crystal & system & functional & remark & result \\
\hline
hydrogen-passivated (2×1) reconstruction of the germanium (001) surface, outside the reaction site & reaction SiH2(g) → SiH2* (addition to dangling bonds; the Si atom bridges the two sites) at the two atoms of one dimer (bare Ge and bare Ge), slab model with a 2.56 nm² lateral cell & RPBE//r²SCAN+rVV10 & not checked against measurements; a structure isn't fully relaxed & E$_{rxn}$ (product vs. separated reactants) -2.44 eV \\
reaction Ru(EtCp)(dmpd)* + O* → Ru(CH3C(CH)CHC(CH2)CH3)(EtCp)* + OH* on Ru(10-15) & dmpd: 2,4-dimethylpentadienyl & rev-vdW-DF2 & this method puts whole depositions too far uphill & Δ$_r$E for separately adsorbed species -1.11 eV \\
reaction MoCp2* + O* → Mo(cyclo[CCHCHCHCH])(Cp)* + OH* on Mo(110) & - & r²SCAN+rVV10//rev-vdW-DF2 & this method puts whole depositions too far uphill & Δ$_r$E for separately adsorbed species 0.51 eV \\
dissociation of adsorbed C$_2$H$_2$ into 2 adsorbed CH on the Si-terminated NiSi$_2$(111) surface & - & r²SCAN+rVV10//rev-vdW-DF2 & not checked against measurements & Δ$_r$E for separately adsorbed species 1.45 eV \\
Si(001) surface with a 2×1 surface unit cell and H termination & reaction H* + H* → H2(g) (recombinative desorption) with one atom from each of two neighbouring top atoms that aren't dimerised (GeH-H and GeH-H), slab model with a 2.36 nm² lateral cell & HSE06-D3(BJ)//r²SCAN+rVV10 & not checked against measurements & net reaction energy to the desorbed, separated products -0.05 eV; ΔE(ads. products), pre-desorption reaction energy -0.09 eV; ΔE$_{des}$ of the gaseous product 0.04 eV \\
CH$_2$CH* decomposition to CH$_2$* and CH* over the Si-terminated (210) facet of TiSi (lattice parameters ordered b < c < a) & - & r²SCAN+rVV10//rev-vdW-DF2 & not checked against measurements & Δ$_r$E for separately adsorbed species 0.08 eV \\
Mo(NH)F$_6$* decomposition to Mo(NH)F$_5$* + F* over Mo/N-terminated β-Mo$_2$N(001) & - & optB88-vdW//rev-vdW-DF2 & this method puts whole depositions too far uphill & Δ$_r$E for separately adsorbed species -1.34 eV \\
RhF$_2$(ads) → RhF(ads) + F(ads) on the Rh(111) surface & - & optB88-vdW//rev-vdW-DF2 & this method puts whole depositions too far uphill & Δ$_r$E for separately adsorbed species 0.28 eV \\
the reaction SiBr2CH3* → CH3* + SiBr2* on Si-terminated C54-TiSi2(111) & - & optB88-vdW//rev-vdW-DF2 & not checked against measurements & Δ$_r$E for separately adsorbed species 0.39 eV \\
fragmentation of adsorbed Ta(CH$_3$)$_2$ into Ta(CH$_3$) and CH$_3$ adspecies on Si-terminated TaSi$_2$(10$\bar{1}$2) & - & optB88-vdW//rev-vdW-DF2 & this method puts whole depositions too far uphill & Δ$_r$E for separately adsorbed species -0.48 eV \\
surface step CHCHCHC* + O* → CCHCHC* + OH* on the (111) face of iridium & - & optB88-vdW//rev-vdW-DF2 & not checked against measurements & Δ$_r$E for separately adsorbed species 0.04 eV \\
bare W(110) & reaction [S]* + Zr(NMe2)4 → NMe2* + [S]Zr(NMe2)3* (Zr(NMe2)4 = tetrakis(dimethylamido)zirconium) at a full inhibitor layer of butanethiol (bound by BuSH → C4H9* + S* + ½ H2; 2.7 per nm²), 1.48 nm² cell & r²SCAN+rVV10 & not checked against measurements & ΔE$_{rxn}$ (separated reactants → adsorbed products) -0.31 eV; ΔE$_{rxn}$ (separated reactants → separated products) 4.25 eV \\
fluorine-passivated α-Al$_2$O$_3$(0001) with 15.3 fluorine atoms per nm² & ligand transfer F* + Si(CH3)3(NMe2) → NMe2* + SiF(CH3)3, which hands NMe2 to a top Al atom (originally bonded to 3 O and 3 F), periodic surface cell, 1.37 nm² in area & RPBE//r²SCAN+rVV10 & not checked against measurements; a surface atom is also pulled from its site & reaction energy with products still adsorbed, relative to the separated reactants 1.69 eV \\
Si0.5Ge0.5(100)-(2×1), with one F on each dimer atom & etch step F(g) → F (on its neighbour Ge), with none of the surface's bonds parted (the first reaction of F• near the Ge-Ge back bond of (*Ge)GeF3; once the site has reacted with 2 F2), 1.22 nm² cell & RPBE//r²SCAN+rVV10 & not checked against measurements; its electronic state is in doubt; one random arrangement of the alloy; the product is barely a minimum & product energy with respect to the separated reactants -2.72 eV \\
cyclo[CH(SiI$_3$)CHCHCHCH]* → Cp* + SiI$_3$* on Ni-terminated δ-Ni$_2$Si(100) (* = adsorbed, axes b < a < c) & - & RPBE//rev-vdW-DF2 & not checked against measurements & Δ$_r$E for separately adsorbed species -1.44 eV \\
reaction SiCl* + H* → HCl* + Si* on Si-terminated hexagonal MoSi2(10-11) & - & optB88-vdW//rev-vdW-DF2 & not checked against measurements & Δ$_r$E for separately adsorbed species 1.31 eV \\
breakdown of O$_2$ already adsorbed on mixed cobalt/silicon-terminated CoSi$_2$(110) into 2 adsorbed oxygen atoms & - & r²SCAN+rVV10//rev-vdW-DF2 & not checked against measurements & Δ$_r$E for separately adsorbed species -4.61 eV \\
a-SiO$_2$ (4.1 OH/nm²) & reaction O-H* + Hf(NMe2)4 → O-Hf(NMe2)3* + HNMe2 (Hf(NMe2)4 = tetrakis(dimethylamido)hafnium) at a full inhibitor layer of 1,3-dimethylimidazol-2-ylidene (bound by IMe + H* → C5H9N2*; 0.7 per nm²), 1.45 nm² of surface per supercell & rev-vdW-DF2//r²SCAN+rVV10 & not checked against measurements; one patch of a glass that a learned potential made; the slab has a lower form & ΔE$_{rxn}$ (separated reactants → adsorbed products) -1.91 eV; ΔE$_{rxn}$ (separated reactants → separated products) -1.82 eV \\
a-TiO$_2$ (4.1 OH/nm²) & reaction O-H* + HfCl4 → O-HfCl3* + HCl at a full inhibitor layer of trimethoxy(propyl)silane (bound by Si(nPr)(OMe)3 + H* → SiC5H13O2* + CH4O; 2.0 per nm²), 1.46 nm² of surface per supercell & ωB97M-V//r²SCAN+rVV10 & not checked against measurements; one patch of a glass that a learned potential made & ΔE$_{rxn}$ (separated reactants → separated products) -1.14 eV \\
C-O bond scission in adsorbed CO to give C* + O* on Al/Ir-terminated IrAl(110) & - & optB88-vdW//rev-vdW-DF2 & not checked against measurements & Δ$_r$E for separately adsorbed species 1.40 eV \\
reaction AlCpCl* → Al(Cp)* + Cl* on Al-terminated Al3Ta(110) & - & r²SCAN+rVV10//rev-vdW-DF2 & this method puts whole depositions too far uphill & Δ$_r$E for separately adsorbed species 0.49 eV \\
clean Cu(111) & reaction [C3H6Cl2Si]H* + RuO4 → [C3H6Cl2Si]ORuO2(OH)* at a full inhibitor layer of trichloro(propyl)silane (bound by Si(nPr)Cl3 → SiC3H7Cl2* + Cl*; 2.0 per nm²), 1.48 nm² of surface per supercell & r²SCAN+rVV10 & not checked against measurements & ΔE$_{rxn}$ (separated reactants → adsorbed products) -0.82 eV \\
reaction Al(acac)(CH3)* → Al(acac)* + CH3* on Co(0001) & acac: acetylacetonate & rev-vdW-DF2 & this method puts whole depositions too far uphill & Δ$_r$E for separately adsorbed species 0.04 eV \\
splitting of cyclo[CH$_2$CH$_2$CH$_2$CH$_2$CH$_2$CH$_2$CHCH] into cyclo[CH$_2$CH$_2$CH$_2$CHCH$_2$CH$_2$CHCH] and atomic hydrogen on silicon-terminated IrSi(011) (all species adsorbed, axes b < a < c) & - & rev-vdW-DF2 & not checked against measurements & Δ$_r$E for separately adsorbed species -0.25 eV \\